Calculations on orthorhombic Y₅Pd₂Ga₄ (Pbam) with DFT-r2SCAN yield an Y 4d orbital occupancy per atom of 2.0, a DOS-weighted average of E − E_F over occupied Y 4d states of -2.28 eV, a Pd 4d orbital occupancy per atom of 9.2, a DOS-weighted average of E − E_F over occupied Pd 4d states of -3.77 eV, a Ga 4s orbital occupancy per atom of 1.2 and a DOS-weighted average of E − E_F over occupied Ga 4s states of -6.30 eV.
Calculations on Pt2InGa (Pmmn) with DFT-r2SCAN yield a Pt 5d orbital occupancy per atom of 9.0, a DOS-weighted average of E − E_F over occupied Pt 5d states of -3.50 eV, an In 5s orbital occupancy per atom of 1.2, a DOS-weighted average of E − E_F over occupied In 5s states of -5.76 eV, an In 5p orbital occupancy per atom of 1.8 and a DOS-weighted average of E − E_F over occupied In 5p states of -3.82 eV.
With r2SCAN+rVV10, we obtain for Th4GeAsSe2 (P2/m) a Th 6d orbital occupancy per atom of 2.7, a DOS-weighted average of E − E_F over occupied Th 6d states of -3.06 eV, a Th 5f orbital occupancy per atom of 0.6, a DOS-weighted average of E − E_F over occupied Th 5f states of -1.80 eV, a Ge 4s orbital occupancy per atom of 1.2 and a DOS-weighted average of E − E_F over occupied Ge 4s states of -8.39 eV.
With DFT-r2SCAN, we obtain for TiTaNbMo (Imm2) a Ti 3d orbital occupancy per atom of 2.8, a DOS-weighted average of E − E_F over occupied Ti 3d states of -1.37 eV, a Ta 5d orbital occupancy per atom of 3.9, a DOS-weighted average of E − E_F over occupied Ta 5d states of -1.85 eV, a Nb 4d orbital occupancy per atom of 4.3 and a DOS-weighted average of E − E_F over occupied Nb 4d states of -1.83 eV.
With DFT-r2SCAN, we obtain for tetragonal Y₂MnPt₇P₃ (I4̄m2) a P 3p orbital occupancy per atom of 3.7 and a DOS-weighted average of E − E_F over occupied P 3p states of -5.52 eV.
Calculations on cubic MnCoIrSn (F4̄3m) with DFT-r2SCAN yield a Sn 5s orbital occupancy per atom of 1.4, a DOS-weighted average of E − E_F over occupied Sn 5s states of -8.92 eV, a Sn 5p orbital occupancy per atom of 3.1 and a DOS-weighted average of E − E_F over occupied Sn 5p states of -4.44 eV.
Calculations on cubic In₃AlP₄ (P4̄3m) with DFT-r2SCAN yield an In 5s orbital occupancy per atom of 1.0, an occupied In 5s band center relative to the valence band maximum of -5.86 eV, an In 5p orbital occupancy per atom of 1.7, an Al 3p orbital occupancy per atom of 1.7, a P 3p orbital occupancy per atom of 3.9 and an occupied P 3p band center relative to the valence band maximum of -2.47 eV.
Calculations on KSnSb (P63mc) with r2SCAN+rVV10 yield a Sb 5s orbital occupancy per atom of 1.7, an occupied Sb 5s band center relative to the valence band maximum of -9.25 eV, a Sb 5p orbital occupancy per atom of 3.7 and an occupied Sb 5p band center relative to the valence band maximum of -2.54 eV.